Computed values

We ran DFT-r2SCAN on Ir2Ni4In2BC (I4/mmm, tetragonal) and found that its cell volume per atom is 12.5 Å³ per atom.
When ordered LaRuSi0.75Ge0.25 (I4mm, tetragonal) (at 1 GPa) is calculated with r²SCAN+SOC, the electronic density of states near the Fermi level (within about 0.4 eV) is 0.655 states/eV per atom.
When CuAgGaAlO4 (I-4, tetragonal) is calculated with PBEsol+U, the electronic density of states near the Fermi level (within about 0.4 eV) is 0.456 states/eV per atom.
When FrRuF6 (R-3, rhombohedral) is calculated with SCAN+rVV10 (remark: doubtful), the E_f is -2.40 eV atom⁻¹.
When Ta8Ni3C (P422) is calculated with DFT-PBEsol, the E_f is -0.19 eV atom⁻¹.
When Sr2YS3 (P-3m1, trigonal) (constrained to the Ca2YS3 lattice) is calculated with DFT (LDA), the electronic density of states near the Fermi level (within about 0.2 eV) is 0.201 states/eV per atom.
When chalcopyrite zinc tin nitride (I-42d, tetragonal) is calculated with B1WC, the calculated smallest direct gap is 1.192 eV.
We ran DFT-r2SCAN on rutile vanadium dioxide (at 2.5 GPa) and found that its lattice parameter along the a axis is 4.524 angstrom, its unit cell dimension c is 2.822 angstrom, its density is 4.768 g/cm^3 and its ⟨dNN⟩ is 1.906 angstrom. Measurements on VO2 (C4 (rutile type), P42/mnm) at ambient pressure find a density of 4.65 g/cm³. Measurements on VO2 (rutile, P42/mnm) at ambient pressure find a = 4.555, c = 2.851 Å (metallic phase, above 340 K).
We ran DFT-r2SCAN on ScRh3B2 (P6/mmm) and found that its electronic density of states near the Fermi level (within about 0.4 eV) is 0.406 states/eV per atom.
We ran HISS on Fr2CdH4 (I4/mmm) and found that its calculated energy band gap is 2.56 eV.
We ran N12 on Ag2ZnO4 (I4_1/a, tetragonal) and found that its cell volume per atom is 11.5 Å³ per atom.
When Hf2SnGeO8 (I-4m2) is calculated with DFT-PBEsol, the E_f is -2.50 eV atom⁻¹.
When Zr2CrN (R-3m, rhombohedral) is calculated with SevenNet-0 (machine-learned potential), the VRH shear modulus G is 33.76 GPa, the Young's modulus (Voigt–Reuss–Hill average) is 91.32 GPa, the second-order elastic constant C11 is 191.4 GPa, the second-order elastic constant C12 is 80.56 GPa, the second-order elastic constant C13 is 67.43 GPa and the second-order elastic constant C33 is 134.1 GPa.
We ran DFT-r2SCAN on rhombohedral perovskite potassium niobate (+2% equibiaxial strain in (11-20)) and found that its calculated energy band gap is 2.82 eV.
We ran HSEsol on cuprous oxide (Cmcm, orthorhombic) and found that its calculated smallest direct gap is 2.379 eV. Experiment gives Cu2O (Pn-3m) a band gap of 2.12 eV (300 K).
When SrIr2P2 (P3_221, trigonal) is calculated with DFT-PBEsol, the E_f is -0.94 eV atom⁻¹.
We ran DFT-PBEsol on Cs2NiBr5 (I4mm, tetragonal) and found that its bulk modulus B is 11 GPa.
We ran DFT-PBEsol on ordered Cs0.75Rb0.25Br (Cmmm, orthorhombic) ([001] axis strained by +3%, remaining dimensions unchanged) and found that its static dielectric constant κ is 6.3.
When CoNi2Mn (R-3m) is calculated with PET-OMat-S (machine-learned potential), the lowest optical phonon frequency at Γ (imaginary shown as negative) is 102.0 cm-1.
When Ag2SnSTe2 (P3m1, trigonal) is calculated with DFT-r2SCAN, the cell volume per atom is 24.3 Å³ per atom.
When MgY2SiO6 (I4/m, tetragonal) is calculated with DFT-r2SCAN (remark: doubtful), the hole conductivity effective mass (directional harmonic mean) is 2.344 mₑ.
When Zr2GaP (R-3m, rhombohedral) is calculated with DFT-r2SCAN (remark: without LO-TO splitting), the ω_max(Γ) is 361 cm-1.
We ran PET-OMAD-S (machine-learned potential) on CaAl2Te4 (Cccm, orthorhombic) and found that its cell volume per atom is 30.5 Å³ per atom.
We ran DFT-r2SCAN on ScCu4Cd (F-43m, cubic) (-2.4% equibiaxial strain in (110)) (remark: without LO-TO splitting) and found that its ω_max(Γ) is 326 cm-1.
When BaPtCu (P-6m2, hexagonal) is calculated with DFT (LDA), the E_f is -0.41 eV atom⁻¹.
When Ta4Ni3 (P6/mmm, hexagonal) is calculated with DFT-PBEsol, the second-order elastic constant C33 is 455.3 GPa, the second-order elastic constant C44 is 95.13 GPa, the VRH Poisson's ratio is 0.269, the polycrystalline P-wave velocity is 5.164 km s⁻¹, the shear sound speed (polycrystalline) is 2.905 km s⁻¹ and the Debye temperature (elastic) is 396.0 K.
When GdCo3B2 (P6/mmm) is calculated with WC, the electronic density of states near the Fermi level (within about 0.4 eV) is 0.630 states/eV per atom, the degree of spin polarisation around EF is 4.61 % and the highest spin moment of any atom is 6.925 μB.
When Ti3PbB (Pm-3m, cubic) (constrained to the Ti3GaB lattice) is calculated with mBEEF, the magnetization M is 0.00 μB per atom.
When rocksalt strontium oxide (applied [001]–[110] shear of +2.4%) is calculated with DFT-HSE06, the calculated smallest direct gap is 4.838 eV. Measurements on unstrained SrO (NaCl type, Fm-3m) find a smallest direct gap of 5.79 eV (single crystal, 2 K, direct gap at X point).
We ran DFT-HSE06 on ordered Mg0.5Zn1.5Ni (P6/mmm, hexagonal) (remark: without LO-TO splitting) and found that its ω_max(Γ) is 312 cm-1.
When ZrTi4MoN6 (P3m1) is calculated with DFT-HSE06, the E_f is -1.51 eV atom⁻¹.
We ran AM05 on Al4NAs2Bi (I-4, tetragonal) and found that its calculated energy band gap is 0.00 eV.